With BEEF-vdW, we obtain for MgAgSn intermetallic (F-43m) a density of states within about 0.4 eV of the Fermi level of 0.366 states/eV per atom.

Calculations on a neutral Mg-on-Al antisite (site 2 of 4) in Mg3LaAl8 (P3) (36-atom cell) with OFR2 yield a density of states within about 0.4 eV of the Fermi level of 0.436 states/eV per atom.